DFT results

Within vdW-DF-cx, the vanadium tin platinum sulfide VSn<sub>2</sub>PtS<sub>8</sub> (P2/m) (uniaxially strained by -1.2% along [100]) is found to have a density of states within about 0.4 eV of the Fermi level of 0.302 states/eV per atom, a spin polarisation near the Fermi level of 57.49 % and a largest spin moment on one atom of 1.197 μB.